Calculated properties

Formula, Symmetry, System, Theory, Remark, Result
ReB2-type tungsten diboride, -, -, WC, -, density of electronic states g(E) within roughly 0.2 eV on either side of the Fermi level 0.123 states/eV per atom
LaCuIn3, I4mm, "(100) surface, 6.8 Å film", r2SCAN, -, nearest-neighbor distance averaged over all atoms 2.773 angstrom; distance between the top and bottom atomic planes of the slab 5.152 angstrom; shortest interatomic distance 2.549 angstrom
Cd4Sn5GeO16, P-1, "neutral O vacancy (site 5 of 8), 26-atom cell, from the pure elements", optPBE-vdW, doubtful: it includes the strain energy of another functional's geometry, energy of formation 2.70 eV
Ta₃ZrCa₃N₈, "R-3m, no. 166", "neutral Ca monovacancy, 30-atom cell", PBEsol, -, density of electronic states g(E) within roughly 0.4 eV on either side of the Fermi level 0.050 states/eV per atom
YInSe3, P21/m, "(100) surface, 20.9 Å film", PBEsol, -, surface energy 0.21 J/m²
PdPt₃Ca₂Si₄, "C222, no. 21", "Sb-for-Si substitution (site 2 of 3), 1 in 12", HSE06, -, substitution energy 0.91 eV
AgPdMgSr(11-20) surface, "R3m, no. 160", 11.5 Å film, HSE06, -, density of electronic states g(E) within roughly 0.2 eV on either side of the Fermi level 0.401 states/eV per atom
V₂HgCdO₆, "P1, no. 1", -, PET-MAD-S 1.6+D3(BJ) (machine-learned potential), -, K0 54 GPa
Hf3ZrS2Se6, Pm, "sheet, 2 layers", HSE06+D3, -, computed band gap Eg 1.26 eV
Pt₅Mo(10-10) surface, "P-62m, no. 189", 12.4 Å film, HSE06, -, density of electronic states g(E) within roughly 0.2 eV on either side of the Fermi level 0.763 states/eV per atom
Co₄RhTa, "F-43m, no. 216", "Hf-for-Ta substitution, 1 in 4", r2SCAN+rVV10, -, density of electronic states g(E) within roughly 0.4 eV on either side of the Fermi level 1.013 states/eV per atom; degree of spin polarisation around EF -58.42 %; total spin magnetic moment of the cell 28.42 μ_B; maximum local spin moment 1.859 μ_B
UIrSn, P-62m, "neutral U vacancy, 27-atom cell", PBEsol, -, density of electronic states g(E) within roughly 0.4 eV on either side of the Fermi level 1.719 states/eV per atom; degree of spin polarisation around EF 70.37 %; total spin magnetic moment of the cell 13.57 μ_B; maximum local spin moment 1.814 μ_B
D03 trimanganese silicide, -, -, PBEsol+DMFT, -, largest lasting magnetic moment of any d shell in the paramagnetic regime 2.226 μ_B; largest unscreened (instantaneous) d-shell local moment 2.699 μ_B
Rb2ZrCl4Br2, C2/m, -, r2SCAN+SOC, doubtful, CBM effective mass 1.95 m₀
KHSe3, P-1, "(100) surface, 18.9 Å film", LDA, -, CBM depth below vacuum 4.11 eV
AlGaPSb, "Pm, no. 6", "neutral P monovacancy (site 2 of 3), 24-atom cell, from the pure elements", BLYP, doubtful: it includes the strain energy of another functional's geometry, energy of formation 3.02 eV